Ag<sub>3</sub>LiCl<sub>4</sub> (C2/m, monoclinic), biaxially strained by +3% in the (001) plane by DFT-PBE (remark: doubtful) → hole mass (harmonic mean over directions) 0.999 m_e
Hg<sub>2</sub>SeTe (P3m1, trigonal) by DFT-r2SCAN (remark: without LO-TO splitting) → highest zone-center phonon 158 cm-1